Simulation summary

Calculations on Cs2ThI8 [C2/m] with r2SCAN+rVV10 yield a 5p orbital population per Cs atom (occupied states) of 6.0, a Cs 5p-band center vs. VBM (occupied states) of -7.86 eV, a 6d orbital population per Th atom (occupied states) of 2.3, a 5f orbital population per Th atom (occupied states) of 0.6, a Th 5f-band center vs. VBM (occupied states) of -1.13 eV and a 5p orbital population per I atom (occupied states) of 5.3.
With r2SCAN+rVV10, we obtain for C4H10Cl2CuN2O4 [C2/c] a hole mass along the b-axis of 3.3 m₀, a hole effective mass at 3° from the normal to the bc plane of 8.4 m₀ and a hole mass 3° off the c-axis of 45 m₀.
Calculations on La2AgScSe5 [Cmc21] with r2SCAN+rVV10 shifted to the HSE06 gap yield a refractive index for 589 nm light polarised parallel to the a-axis of 3.23, an index of refraction along b at a wavelength of 589 nm of 3.43 and a refractive index at 589 nm for light polarized along c of 3.28.
Calculations on TlYCl4 [C2/c] with r²SCAN yield a non-SOC r2SCAN band gap of 4.29 eV.